First-principles data

| crystal | space group | theory | result |
|---|---|---|---|
| Ti2Ga6C | Fm-3m | DFT-PBEsol | formation energy per atom 0.2 eV/atom |
| Mo2Fe2N | P4/mmm | MACE-MPA-0 (machine-learned potential) | bulk modulus K 205 GPa |